First-principles data

product complex of the gas-phase ligand exchange Ru(Me-amd)2(CO)2 + SiH(CH3)3 → RuH(Me-amd)(CO)2 + Si(CH3)3(N(C(CH3)(NCH3))(CH3)), singlet; Me-amd: N,N'-dimethylacetamidinate; ωB97X-D3(BJ); Ru-N distance (bond that the reaction breaks) 2.18 Å; Ru-N Mayer bond order (bond that the reaction breaks) 0.32; Si-H distance (bond that the reaction breaks) 2.87 Å; Si-H Mayer bond order (bond that the reaction breaks) 0.02; Ru-H distance (bond that the reaction forms) 1.58 Å; Ru-H Mayer bond order (bond that the reaction forms) 0.86